r2SCAN+rVV10 run on free-standing wurtzite (P6_3mc) GaN(11-20) slab with 10 cation layers, with 1 HCl taken up on each face per 29 Å² cell (remark: not checked against measurements) finished: cation interlayer distance d_1,2, counted from the surface and averaged over the two sides of the slab = 1.493 angstrom, cation interlayer distance d_2,3, counted from the surface and averaged over the two sides of the slab = 1.610 angstrom, cation interlayer distance d_3,4, counted from the surface and averaged over the two sides of the slab = 1.587 angstrom, cation interlayer distance d_4,5, counted from the surface and averaged over the two sides of the slab = 1.591 angstrom, cation interlayer distance d_5,6, counted from the surface and averaged over the two sides of the slab = 1.592 angstrom
rev-vdW-DF2 run on the reaction CHOH* → COH* + H* on Al/Sc-terminated Al3Sc(111) finished: carbon-hydrogen distance in the activated complex (bond being broken) = 1.71 angstrom, imaginary frequency of the transition state (magnitude, rigid slab) = 787 cm-1, transition-state net Bader charge of the adsorbate = -1.55 e, E_ZPE(TS) − E_ZPE(IS) = -0.16 eV
r2SCAN meta-GGA run on non-crystalline InGaZnO4, In atom (bonded to 6 O; 3.86 Å from the defect) at an O vacancy (charge 0; the missing O was bonded to 1 In and 3 Ga; nearest metals Ga at 1.8 Å, Ga at 2.3 Å, Ga at 2.3 Å, In at 2.4 Å and Ga at 3.6 Å) (remark: not checked against measurements; a learned potential made the glass; it may ionize in a larger cell; with the core hole its sign may differ) finished: initial-state In 1s binding energy relative to the average for indium in the defect-free film = 0.47 eV, initial-state In 1s core-level binding energy shift relative to the same atom in the defect-free structure = 0.08 eV
LAK on r2SCAN geometries run on indium zinc oxide (amorphous, 5 In per 1 Zn), Zn atom (bonded to 4 O; 3.56 Å from the defect) at an O vacancy holding two H (charge +2; as one H on metal and a hydroxyl; the missing O was bonded to 4 In and 1 Zn; nearest metals Zn at 2.0 Å, In at 2.3 Å, In at 2.6 Å, In at 2.7 Å and In at 2.8 Å) (remark: such values missed their lab check; a learned potential made the glass) finished: ⁶⁷Zn quadrupole coupling constant (C_Q) = 18.8 MHz
r2SCAN ΔSCF on r2SCAN+rVV10 geometries run on clean β-Ga2O3(010) slab, surface O atom (bonded to 3 Ga; 1.7 Å below the surface's top heavy atom; one of 8 alike) (remark: its lab check passed, but had no case like this; the surface is metastable, as it has a lower form) finished: O 1s core-electron binding energy (CEBE) relative to vacuum after calibration to a single measured line = 536.18 eV, ΔBE(O 1s) vs. the substrate peak = -0.16 eV, O 1s CLS in the initial-state approximation, relative to the substrate peak = -0.09 eV, screening component of the substrate-referenced oxygen 1s binding-energy shift = -0.07 eV
HSE06 on r2SCAN geometries run on amorphous indium gallium zinc oxide with an atomic ratio of In:Ga:Zn = 5:1:3, In atom (bonded to 6 O; to 5 O without the defect; 2.52 Å from the defect) at interstitial H (charge +1; as a hydroxyl; nearest metals Zn at 2.4 Å, In at 2.5 Å, In at 2.8 Å, In at 3.0 Å and In at 3.1 Å) (remark: such values missed their lab check, which had only other elements; a learned potential made the glass) finished: ¹¹⁵In quadrupolar coupling constant C_Q = -127 MHz
r2SCAN meta-GGA run on amorphous In-Zn oxide (In:Zn = 1:3), O atom (bonded to 4 Zn; 3.08 Å from the defect) at interstitial H (charge -1; as H on metal; nearest metals Zn at 1.6 Å, Zn at 1.9 Å, In at 2.9 Å, Zn at 3.0 Å and Zn at 3.0 Å) (remark: not checked against measurements; a learned potential made the glass; usually not the lowest form at this charge; without the cell's charged background, about 0.2 eV higher per unit of positive charge; with the core hole its sign may differ) finished: initial-state O 1s binding energy relative to the average for oxygen in the defect-free film = 0.21 eV, initial-state O 1s core-level binding energy shift relative to the same atom in the defect-free structure = 0.03 eV
ωB97M-V//ωB97X-D3(BJ) run on gas-phase electron-impact dissociative ionization e + SbO(OH) → SbO⁺ + OH + 2e (remark: not checked against measurements) finished: thermochemical onset at 0 K = 11.79 eV
ωB97M-V//PBE0-D3(BJ) run on gaseous Ir(dmap)3, dmap: 1-dimethylamino-2-propoxo finished: ground-state 2S+1 = 1
r2SCAN+rVV10 run on MeSO3H adsorbed on bare TiN(100), coverage 0.86 per nm², reacted: split into CH3SO2 (on Ti) and OH (on Ti), 1 S-O bond opened (remark: this method missed its lab check; other products may be lower) finished: reactive chemisorption energy, gas-phase reference (negative = exothermic) = -4.18 eV
r2SCAN+rVV10 run on Ruddlesden-Popper Sr3Ti2O7 with 1 La for Sr and 1 Al for Ti in 2 formula units, lowest arrangement found, stress-free, space group Amm2 (remark: not checked against measurements) finished: oxygen character of the valence-band-edge states = 0.97, Ti character of the CBM = 0.95
PBE0-D3(BJ)//ωB97X-D3(BJ) run on gaseous FeO⁻, quartet, anion of: iron monoxide finished: E(sextet) − E(quartet) = 0.06 eV
transition-state theory on optB88-vdW//r2SCAN+rVV10 run on Cu2O(100) model of the Cu native oxide, with 5.6 bridging OH sites per nm², reaction [C2H3O2]* + MoCl5 → Cl* + [C2H3O2]MoCl4* at a full inhibitor layer of acetic acid (bound by AcOH + OH* → C2H3O2* + H2O; 5.6 per nm²), 1.43 nm² cell, gas at 10 Pa (remark: not checked against measurements; from a constrained structure, not a true saddle; its electronic state is in doubt; the top may be a constrained point on the way into the layer; with estimated vibrations) finished: Arrhenius activation energy referenced to the adsorbed state at 400 °C = 0.70 eV, base-10 logarithm of the unimolecular rate constant from the adsorbed state in s⁻¹ at 400 °C = 7.3, decadic logarithm of the reverse reaction rate constant, k in s⁻¹, at 400 °C = 8.8, log10 of the forward turnover frequency in s⁻¹ at 400 °C, neglecting the reverse reaction = 1.2
ωB97M-V//ωB97X-D3(BJ) run on gas-phase dissociation Mo(iPrCp)H → Mo(iPrCp) + H (remark: not checked against measurements; a ground state's spin is unsure) finished: ΔE_diss(0 K) = 3.20 eV
PBEsol (partly with r2SCAN force constants) + T-matrix and Boltzmann transport run on cubic In2O3, Fe replacing In (FeIn), S6-symmetric In site, neutral, 5 unpaired electrons, 1e20 defects/cm³ (remark: the same calculation in r2SCAN missed its lab check; leaves out scattering by the defect's spin or reorientation) finished: avg. phonon-defect scattering rate (ΔM only, f = 0.5 THz) = 0.0044 ns⁻¹, avg. phonon-defect scattering rate (ΔM only, f = 1 THz) = 0.069 ns⁻¹, avg. phonon-defect scattering rate (ΔM only, f = 1.5 THz) = 0.35 ns⁻¹, avg. phonon-defect scattering rate (ΔM only, f = 2 THz) = 1.2 ns⁻¹, avg. phonon-defect scattering rate (ΔM only, f = 3 THz) = 11 ns⁻¹, avg. phonon-defect scattering rate (ΔM only, f = 4 THz) = 24 ns⁻¹
r2SCAN ΔSCF run on amorphous indium gallium zinc oxide with an atomic ratio of In:Ga:Zn = 2:1:1, random atom, defect-free (remark: not checked against measurements; a learned potential made the glass) finished: average In 3d binding energy shift of 14 sites with respect to the In average in the defect-free film = 0.01 eV, shift in In 3d core-electron binding energy (ΔCEBE) from the In average of the film without defects, minimum of 14 sites = -0.36 eV, E_b(In 3d, highest of 14 sites) − E_b(In 3d, defect-free film mean) = 0.73 eV, In 3d binding energy shift scatter (1σ, 14 sites) = 0.29 eV, mean In 3d core-level binding-energy shift over the 6 sites bonded to 5 O (relative to the In mean in the defect-free film) = 0.11 eV, mean In 3d core-level binding-energy shift over the 8 sites bonded to 6 O (relative to the In mean in the defect-free film) = -0.07 eV
r2SCAN meta-GGA run on Si in Fd-3m, No. 227, Au dopant on the Si lattice site at the positive (interstitial) Frank partial, Burgers vector 1/3⟨111⟩, line along ⟨110⟩, fault plane (111), core structure: 5/7 ring, with every atom fourfold, one defect per 15.4 Å of line finished: Au nearest-neighbour distance at the dislocation core (q = -1) = 2.43 angstrom, Löwdin Q(Au), core site, charge state -1 = 0.63 e, distance of the lowest-energy site from the dislocation core centre, charge state -1 = 2.3 angstrom, excess Voronoi cell volume in the defect-free core at its preferred segregation site (charge state -1) = 5.0 %
scalar-relativistic r2SCAN run on two-atom system of uncharged Cd and Ba in free space, lowest electronic state found, classical scattering by the repulsive part of the potential, Ba striking Cd at rest, by laboratory energy (remark: not checked against measurements) finished: elastic stopping cross section at 222 eV = 622 eV Å², elastic stopping cross section at 666 eV = 1190 eV Å², elastic stopping cross section at 2222 eV = 2280 eV Å², elastic stopping cross section at 6665 eV = 3680 eV Å²
DFT (PBEsol) run on rutile TiO2 with 1 La for Ti and 1 Cl for O in 8 formula units, lowest arrangement found, stress-free, space group Imm2, the ideal rutile cell's axes a ≤ b (remark: not checked against measurements; the cell is polar, so this may be a frozen ferroelectric's response; undoped rutile TiO2 comes out much too soft; includes local shifts around the defects) finished: ionic polarization calculated from formal charges = 17.1 μC cm⁻²
DFT (PBEsol) run on monoclinic ZrO2 in P21/c, No. 14, Zn replacing Zr (ZnZr), charge -2 finished: minimum principal value of the onsite force-constant tensor Φ_ii of the zinc atom = 4.3 eV/Å², intermediate principal value of the onsite force-constant tensor Φ_ii of the zinc atom = 6.6 eV/Å², on-site force constant of Zn along the stiffest direction = 8.5 eV/Å²
ωB97X-D3(BJ) run on gaseous [(InBr3)2]⁻, doublet, anion of: indium tribromide dimer finished: lowest integrated spin density on a single Br atom (Hirshfeld partitioning) = 0.00, highest bromine atomic spin population (Hirshfeld) = 0.16
r2SCAN+rVV10 run on H-free amorphous silicon oxycarbide with 9 at.% C (Si42C10O64 model), reaction Si-O + H2O → Si-OH + H-O of one molecule with one Si-O bond, at one 1.61 Å bond picked as typical, with the attacked Si bonded to 4 O, and the leaving O to 2 Si at an angle of 129° to the bond, with the molecule beside it, before it reacts (remark: the glass is a bond-switching model) finished: d(Si–O) between the attacked and leaving atoms = 1.62 angstrom, Si–O_mol distance at the attacked Si = 6.51 angstrom, r(O_mol···H_transferred) = 0.97 angstrom, interatomic distance between the departing O and the migrating H = 5.75 angstrom
scalar-relativistic MP2 run on two-atom system of uncharged Hf and Bi in free space, lowest electronic state found, relative to the separate atoms (remark: not checked against measurements) finished: interatomic potential at 1.1 Å = 223.1 eV
rev-vdW-DF2 run on β-Si3N4(0001) with surface densities of 6.0 nm⁻² for NH2 and 6.0 nm⁻² for NH, band of the scissor of NH2 bonded to Si (2 modes per cell) at the reacting site before the step N-H* + SiH3(NiPr2) → N-SiH3* + HNiPr2, 1.5 nm² cell (remark: such values missed their lab check in r2SCAN+rVV10) finished: mean harmonic wavenumber weighted by IR intensity = 1479 cm-1
r2SCAN+rVV10 run on adsorbed W atom on an isolated WSe2 monolayer (2H polytype) with both in-plane lattice constants expanded by 2% (remark: the same atoms are lower as another defect; such values missed their lab check) finished: (-/2-) CTL above the VBM = 1.93 eV, (-/2-) CTL below the CBM = -0.47 eV, ε(-1/-2) − E_vac = -3.51 eV
r2SCAN+rVV10 run on Ir/1T-SnS2 monolayer with one upper-face S monovacancy (one Ir atom, no substrate) (remark: this method missed its lab check) finished: E_bind at the most favourable binding site, free-atom reference, positive when bound = 7.40 eV, transition-state energy for penetration relative to the free atom = -4.43 eV, formation energy at the most stable site, referenced to bulk Ir = 0.19 eV, saddle-point energy for Ir permeation through the sheet, relative to bulk Ir = 3.16 eV, energy relative to an adatom on the pristine sheet at its deepest site = -1.73 eV, transition-state energy for passing through the sheet, relative to an adatom on the pristine sheet = 1.24 eV
rev-vdW-DF2 run on the reaction CH2CNH* → CH2CN* + H* on Al-terminated RuAl(100) (remark: not checked against measurements) finished: ΔE_rxn (species adsorbed separately) = 0.09 eV
HSE06 + Boltzmann transport with a constant relaxation time run on Rh6MgP4 in P-6m2, No. 187, r2SCAN structure (remark: the same calculation in r2SCAN missed its lab check on Hall coefficients for a constant mean free path; the mean Hall coefficient's sign depends on the scattering that is assumed) finished: ordinary Hall effect (OHE) coefficient in a weak a-axis magnetic field at 295 K (negative for electrons) = -4.20 ×10⁻¹⁰ m³/C, ordinary weak-field Hall coefficient at 295 K with the field along the c axis (negative for electron-like carriers) = -0.819 ×10⁻¹⁰ m³/C, low-field ordinary Hall constant at 295 K, averaged over field directions (positive if hole-like) = -3.08 ×10⁻¹⁰ m³/C
LAK on r2SCAN geometries run on amorphous indium gallium zinc oxide with an atomic ratio of In:Ga:Zn = 3:1:1, In atom (bonded to 5 O; 3.61 Å from the defect) at interstitial H (charge +1; as a hydroxyl; nearest metals Ga at 2.5 Å, Zn at 2.6 Å, In at 2.7 Å, In at 2.9 Å and In at 3.1 Å) (remark: such values missed their lab check, which had only other elements; a learned potential made the glass) finished: ¹¹⁵In quadrupolar coupling constant C_Q = 182 MHz
r2SCAN-D4//PBE0-D3(BJ) run on gas-phase reaction GaH2(OEt) → GaH2(OH) + C2H4 (remark: not checked against measurements) finished: single-step enthalpy barrier at 298 K = 244.1 kJ/mol
harmonic transition-state theory on RPBE//rev-vdW-DF2 run on SiF3CH3(a) → CH3(a) + SiF3(a) on the Si-terminated (111) surface of TiSi2 with the C54 structure (remark: the reactant is unbound in this method, so this means little) finished: log10 of the forward rate coefficient in s⁻¹ at 200 °C = -8.0, log10 of the forward rate coefficient in s⁻¹ at 300 °C = -4.6, log10 of the forward rate coefficient in s⁻¹ at 400 °C = -2.2
r2SCAN meta-GGA run on Ni2LaSi in R-3m, No. 166 (remark: not checked against measurements) finished: dimensionless electron–phonon coupling λ_el-ph = 0.359, transport e-ph coupling strength in the a direction, λ_tr,a = 0.343, λ_tr along the c axis = 0.426, ω_log = 14.3 meV